DFT results

compound & space group & case & theory & remark & result & measured \\
\hline
C$_{10}$H$_{2}$F$_{4}$O$_{2}$S & P$\bar{1}$ & - & PBEsol+D3(BJ) & - & formation energy from the elements -0.38 eV per atom & - \\
Zn$_{2}$BaCs$_{2}$Se$_{4}$ & C2/m & - & BEEF-vdW & - & lowest Γ-point phonon frequency excluding acoustic modes (imaginary reported as negative) 33.04 cm⁻¹ & - \\
SnCoSc$_{2}$Ge & C2/m & - & SevenNet-l3i5 (machine-learned potential) & - & formation energy from the elements -0.66 eV per atom & - \\
Ti4CuNi & P4/mmm & - & r²SCAN+rVV10 & - & formation energy from the elements -0.21 eV per atom & - \\
GaNi$_{5}$P & P4/mmm & - & PBEsol & - & average volume per atom 11.2 Å3/atom & - \\
NiCs$_{2}$H$_{4}$ & I4/mmm & - & PBEsol+DMFT & - & calculated band gap 2.44 eV & - \\
BaSiO$_{3}$ & P2$_{1}$2$_{1}$2$_{1}$ & - & HSE06+BSE & - & refractive index at λ = 589 nm from the Bethe–Salpeter equation 1.780 & refractive index = 1.67 \\
CuCo$_{2}$Ti$_{3}$ & P$\bar{3}$m1 & - & EAM (force field) & - & lowest Γ-point phonon frequency excluding acoustic modes (imaginary reported as negative) 113.8 cm⁻¹ & - \\
Cu6TaVTe8 & P-4m2 & - & MACE-MPA-0 (machine-learned potential) & - & modulus of rigidity (Hill average) 20.37 GPa; Young's modulus (Voigt–Reuss–Hill average) 49.43 GPa; elastic tensor component C$_{11}$ 56.62 GPa; elastic tensor component C$_{12}$ 13.14 GPa; elastic tensor component C$_{13}$ 16.31 GPa; elastic tensor component C$_{33}$ 53.63 GPa & - \\
Cd$_{2}$Pb$_{3}$Se$_{5}$ & R$\bar{3}$m & +1% [11$\bar{2}$0] uniaxial strain & r2SCAN & - & average volume per atom 26.8 Å3/atom & - \\
Cu$_{7}$Ti$_{3}$ & C2/m & - & r2SCAN & - & DOS within ~0.2 eV of E$_{F}$ 0.865 states/eV per atom & - \\
GeGaSbSe & P3m1 & - & HSE06+D3(BJ) & - & electron effective mass 0.10 mₑ & - \\
CaH2 & P4/nmm & - & CHGNet 0.3.0+D3(BJ) (machine-learned potential) & - & modulus of rigidity (Hill average) 15.58 GPa; Young's modulus (Voigt–Reuss–Hill average) 41.50 GPa; Hill-averaged Poisson ratio 0.332; polycrystalline longitudinal sound velocity 5.544 km s⁻¹; speed of sound (shear waves, polycrystal) 2.783 km s⁻¹; elastic-constant Debye temperature T$_{D}$ 410.8 K & - \\
CdSr$_{2}$H$_{6}$ & I4/mmm & - & PBEsol & - & electron effective mass 0.42 mₑ & - \\
Mn$_{2}$CaSb$_{2}$ & P$\bar{3}$m1 & (0001) in-plane biaxial strain of +1% & PBEsol & not the ground state & strain component in the direction normal to (0001) -1.014 % & - \\
Ag$_{5}$Au & C2/m & at p = 16 GPa & LDA & - & DOS within ~0.2 eV of E$_{F}$ 0.239 states/eV per atom & - \\
Sn$_{3}$Ni$_{3}$Cu$_{4}$Ag$_{2}$ & P3m1 & - & BLYP & - & DOS within ~0.4 eV of E$_{F}$ 0.398 states/eV per atom & - \\
Ni$_{3}$PdFeCo$_{3}$ & P4mm & - & HSE06 & - & DOS within ~0.2 eV of E$_{F}$ 0.392 states/eV per atom; spin polarization near the Fermi level -48.88 %; maximum spin magnetic moment on a single atom 3.259 μB & - \\
V$_{2}$FeTeS$_{5}$ & Cm & - & LDA & doubtful: it includes the strain energy of another functional's geometry & formation energy from the elements -0.82 eV per atom & - \\
Cd$_{5}$MgO$_{6}$ & P31m & - & r2SCAN & - & calculated E$_{g}$ (direct) 0.614 eV & - \\
MoB$_{3}$ & R$\bar{3}$m & - & PBEsol+DMFT & - & maximum long-time d-shell magnetic moment in the paramagnetic phase 0.000 μB; largest instantaneous d-electron local moment 1.714 μB; effective mass enhancement 1.044 & - \\
NbZrCN & Pmma & (001) in-plane biaxial strain of +0.5% & PBEsol & - & average volume per atom 11.5 Å3/atom & - \\
Pb4 S1 Se1 Te2 & Imma & Imma ordered phase, 62% dissimilar pairs & GFN1-xTB (tight binding) & - & bulk modulus K 97 GPa & - \\
SnZrSe$_{2}$Te$_{2}$ & P$\bar{3}$m1 & - & r²SCAN+rVV10 & - & DOS within ~0.2 eV of E$_{F}$ 0.158 states/eV per atom & - \\